First-principles data

wurtzite AlN carrying Mg on the cation sublattice at 8.33% site occupancy and O on the anion sublattice at 8.33% site occupancy, fully relaxed Al₄₄Mg₄N₄₄O₄ supercell, one special quasi-random structure | DFT-r2SCAN (remark: the same calculation in HSE06 missed its lab check) | computed electronic band gap (counting any defect levels) 4.4 eV